Simulation summary

Hg₂SeTe (space group Pmn2₁), (010) facet, film thickness 9.0 Å by PBEsol+D3 => electron affinity (EA) 4.4 eV
SrRuAgP (space group P4/nmm) by PBEsol+DMFT => largest local d moment surviving at long times in the paramagnet 0.046 μB, largest instantaneous d-shell magnetic moment 1.417 μB
Ti₄AlGeN₂ (space group P6̄m2), (112̄0) facet, film thickness 6.0 Å by HSE06 hybrid DFT => electronic DOS in a window of about ±0.2 eV centered on the Fermi energy 0.349 states/eV per atom
strontium hexafluorotitanate (SrTiF₆) (space group Fm3̄m), substitutional bismuth impurity at the titanium site (BiTi), substitution level 1/4 by HSE06 hybrid DFT => calculated widest band gap in the vicinity of the Fermi level 2.851 eV, calculated E_gap (HOMO-LUMO) 1.534 eV, total spin moment per cell 1 μB, max. atomic spin moment ms 0.261 μB
Au2CuSn3 (space group Cmcm) by DFT (PBEsol) => mean atomic volume 21 Å³/atom
V7Pt (space group Im-3m), Pd substituting for Pt, 1 in 4 by DFT-LDA (remark: doubtful: it includes the strain energy of another functional's geometry) => substitution energy E_sub 1.3 eV
CaLaNiCu (space group Amm2), (110) facet, film thickness 7.1 Å by DFT (PBEsol) => electronic DOS in a window of about ±0.2 eV centered on the Fermi energy 0.690 states/eV per atom
Co₃Si (space group P6₃/mmc), substitutional aluminum impurity at the silicon site (AlSi), substitution level 1/6 by DFT (PBEsol) => electronic DOS in a window of about ±0.4 eV centered on the Fermi energy 1.368 states/eV per atom, spin polarization near EF -41.32 %, total spin moment per cell 16.82 μB, max. atomic spin moment ms 1.016 μB
beta-HCoO₂, neutral hydrogen vacancy (VH), 64-atom supercell by B1WC (remark: doubtful: the cell's symmetry or starting geometry may have kept it from a lower structure) => calculated widest band gap in the vicinity of the Fermi level 1.825 eV, calculated E_gap (HOMO-LUMO) 1.187 eV, max. atomic spin moment ms 0.225 μB
CoRh₂Pd₁₂ (space group C2/m) by HSE06 hybrid DFT (remark: doubtful: the cells may be in different spin or electronic states, so their differences needn't come from the stated change) => magnetization M 0.7 μ_B/atom
Sc₂Pt₅Zn, (100) film, about 8 Å thick, orientation given in the ordered crystal's axes, with rhodium in place of the outermost platinum by DFT (PBEsol) => electronic DOS in a window of about ±0.2 eV centered on the Fermi energy 0.525 states/eV per atom
NbMo₄ (space group I4/m), (100) facet, film thickness 10.6 Å by r2SCAN meta-GGA => average nearest-neighbor distance 2.657 Å, height difference between the highest and lowest nuclei in the film 9.450 Å, minimum atomic pair distance r_min 2.547 Å
CsCl-type VRu, substitutional platinum impurity at the vanadium site (Pt(V)), substitution level 1/16 by DFT (PBEsol) => substitution energy E_sub -0.3 eV
Ti₃In (space group Pm3̄m), (111) facet, film thickness 4.7 Å by HSE03 (remark: doubtful: it includes the strain energy of another functional's geometry) => surface energy σ 1.8 J m-2
Sc₄SiSe₃ (space group I4/mmm), (100) facet, film thickness 5.4 Å by HSE06 hybrid DFT => calculated band gap 0.0 eV
HfSn₂GeO₈ (space group Immm), (010) facet, film thickness 10.0 Å by HSE06 hybrid DFT => valence band maximum below the vacuum level 7.9 eV